Calculated properties

Within ωB97X-D3(BJ), the gas-phase protolysis BBr3 + (CH3)3CNH2 → BBr2NHC(CH3)3 + HBr is found to have a length of the newly formed B–N bond in the first product of 1.38 Å, a B–N Mayer bond order in the first product (new bond) of 1.54, a Hirshfeld partial charge on the B atom of the first product of 0.12 e, a length of the newly formed H–Br bond in the second product of 1.42 Å and a Mayer bond order between the newly bonded H and Br atoms in the second product of 0.99.

Within ωB97X-D3(BJ), an intermediate of the gas-phase ligand exchange Ti(N(CH3)2)2Cl2 + BH3 → TiH(N(CH3)2)Cl2 + BH2N(CH3)2 (singlet, with both the old and the new bonds) is found to have a B–N distance (bond formed in the reaction) of 1.53 Å and a B–N Mayer BO (bond made in the reaction) of 0.89.

Within ωB97X-D3(BJ), the transition state of the gas-phase ligand exchange Mo((CH3)3CN)2(N(CH3)2)2 + BH3 → MoH((CH3)3CN)2(N(CH3)2) + BH2N(CH3)2 (singlet path, step 2 of 2) is found to have a B–N distance (bond formed in the reaction) of 1.42 Å and a B–N Mayer BO (bond made in the reaction) of 1.23.